DFT results

Q: What does the study of adsorption in HSE06+D4 (starting from r2SCAN's structures) give for the (001) facet of ScRh3As [I4mm]?
A: The adsorption energy of hydrogen from HSE06 with the D4 dispersion correction is -0.98 eV.

Task: estimate the the study of adsorption in HSE06+D4 (starting from r2SCAN's structures) result for the (010) facet of CrVMoO7 [P-1].
Answer: adsorption energy of hydrogen from HSE06 with the D4 dispersion correction -0.55 eV